Crystal & Symmetry & Method & Result \\
\hline
strontium yttrium cobalt oxide Sr$_3$YCoO$_6$ & R$\bar{3}$c & r²SCAN+U & rms displacement of Sr along c at 298 K 0.071 Å; root-mean-square displacement of strontium perpendicular to the c axis at 298 K 0.072 Å; rms displacement of Y along c at 298 K 0.055 Å; root-mean-square displacement of yttrium perpendicular to the c axis at 298 K 0.064 Å; rms displacement of Co along c at 298 K 0.053 Å; root-mean-square displacement of cobalt perpendicular to the c axis at 298 K 0.058 Å \\
dichromium pentoxide & Pmmn & r²SCAN+U+rVV10 & Cr a-axis RMS displacement at 298 K 0.066 Å; b-axis RMS displacement of Cr at 298 K 0.067 Å; rms displacement of Cr along c at 298 K 0.112 Å; O a-axis RMS displacement at 298 K 0.107 Å; b-axis RMS displacement of O at 298 K 0.100 Å; rms displacement of O along c at 298 K 0.131 Å \\